Within PET-MAD-S 1.6 (machine-learned potential), In4N3F3 (C2) is found to have a Hill shear modulus of 50.22 GPa and a VRH-averaged elastic modulus E of 133.4 GPa.
Sc2Al3B3N8 (Pm) (at 2 GPa) was studied in HSE06, where its calculated minimum direct energy gap equals 3.541 eV.